When Co$_2$V$_2$O$_7$ [No. 43] is calculated with r²SCAN+U, the largest altermagnetic splitting is 0.29 eV, the mean altermagnetic splitting is 0.044 eV and the lead of the best altermagnetic order over the best other is 0.2 meV per magnetic atom.

When Bi$_3$FeO$_6$ [No. 36] is calculated with r²SCAN+U, the largest altermagnetic splitting is 0.18 eV, the mean altermagnetic splitting is 0.029 eV and the lead of the best altermagnetic order over the best other is -0.1 meV per magnetic atom.

We ran r2SCAN meta-GGA on BiMnSiO$_5$ [No. 15] and found that its largest altermagnetic splitting is 0.33 eV, its mean altermagnetic splitting is 0.065 eV and its lead of the best altermagnetic order over the best other is 0.5 meV per magnetic atom.

When CuNiO$_2$ [No. 141] is calculated with r²SCAN+U, the largest altermagnetic splitting is 0.29 eV, the mean altermagnetic splitting is 0.060 eV and the lead of the best altermagnetic order over the best other is 0.7 meV per magnetic atom.

When Ni$_2$PtO$_4$ [No. 65] is calculated with r²SCAN+U, the largest altermagnetic splitting is 0.78 eV, the mean altermagnetic splitting is 0.082 eV and the lead of the best altermagnetic order over the best other is 1.1 meV per magnetic atom.

We ran r²SCAN+U on GdMoO$_3$ [No. 62] and found that its largest altermagnetic splitting is 0.15 eV, its mean altermagnetic splitting is 0.021 eV and its lead of the best altermagnetic order over the best other is 0.3 meV per magnetic atom.

When NiO [No. 194] is calculated with r²SCAN+U, the largest altermagnetic splitting is 0.15 eV and the lead of the best altermagnetic order over the best other is 11.2 meV per magnetic atom.

When MnFeF6 [C2/c] is calculated with r²SCAN+U, the largest altermagnetic splitting is 0.30 eV, the mean altermagnetic splitting is 0.104 eV and the lead of the best altermagnetic order over the best other is 9.0 meV per magnetic atom.